DFT results

[PBE0-D3(BJ)] gaseous YCp2H: shortest centre–ligand Y–C bond length = 2.615 angstrom, d_max(Y-C), center to ligand = 2.625 angstrom, Y-H bond length (central atom to ligand) = 2.005 angstrom, q_IAO of the central Y = 1.20 e, Bader charge of the central Y atom = 1.95 e
[PBE0-D3(BJ)] gaseous YCp2Br: shortest centre–ligand Y–C bond length = 2.607 angstrom, d_max(Y-C), center to ligand = 2.616 angstrom, Y-Br bond length (central atom to ligand) = 2.660 angstrom, q_IAO of the central Y = 1.21 e, Bader charge of the central Y atom = 1.97 e
[ωB97X-D3(BJ)] gaseous Y(MeCp)⁺, doublet, cation of: (methylcyclopentadienyl)yttrium: minimum center–ligand bond length r(Y–C) = 2.509 angstrom, maximum Y–C distance (central atom to ligand) = 2.528 angstrom
[ωB97X-D3(BJ)] gaseous Y(EtCp), name: (ethylcyclopentadienyl)yttrium (remark: a ground state's spin is unsure): minimum center–ligand bond length r(Y–C) = 2.598 angstrom, maximum Y–C distance (central atom to ligand) = 2.607 angstrom
[PBE0-D3(BJ)] gaseous YCp2(OtBu): shortest centre–ligand Y–C bond length = 2.635 angstrom, d_max(Y-C), center to ligand = 2.655 angstrom, Y-O bond length (central atom to ligand) = 2.013 angstrom, q_IAO of the central Y = 1.29 e, Bader charge of the central Y atom = 2.04 e
[PBE0-D3(BJ)] gaseous YCp2(vinyl): shortest centre–ligand Y–C bond length = 2.321 angstrom, d_max(Y-C), center to ligand = 2.635 angstrom, q_IAO of the central Y = 1.21 e, Bader charge of the central Y atom = 1.95 e
[ωB97X-D3(BJ)] gaseous Y(EtCp)⁺, doublet, rearranged, cation of: (ethylcyclopentadienyl)yttrium: closest Y-C distance = 2.434 angstrom
[PBE0-D3(BJ)] gaseous Y(dmp)3, dmp: 3-dimethylaminopropyl: shortest centre–ligand Y–C bond length = 2.434 angstrom, d_max(Y-C), center to ligand = 2.451 angstrom, shortest centre–ligand Y–N bond length = 2.548 angstrom, d_max(Y-N), center to ligand = 2.708 angstrom, q_IAO of the central Y = 1.24 e, Bader charge of the central Y atom = 2.06 e
[PBE0-D3(BJ)] gaseous [Y(vinyl)3]2: shortest centre–ligand Y–C bond length = 2.313 angstrom, d_max(Y-C), center to ligand = 2.630 angstrom, q_IAO of the central Y = 1.09 e, Bader charge of the central Y atom = 1.98 e, M–M distance, where M is the central atom = 2.888 angstrom
[PBE0-D3(BJ)] gaseous YCp3(C2H4): shortest centre–ligand Y–C bond length = 2.669 angstrom, d_max(Y-C), center to ligand = 3.176 angstrom, q_IAO of the central Y = 1.20 e, Bader charge of the central Y atom = 1.94 e
[PBE0-D3(BJ)] gaseous YCp3(thf), thf: tetrahydrofuran: shortest centre–ligand Y–C bond length = 2.678 angstrom, d_max(Y-C), center to ligand = 2.757 angstrom, Y-O bond length (central atom to ligand) = 2.497 angstrom, q_IAO of the central Y = 1.21 e, Bader charge of the central Y atom = 1.98 e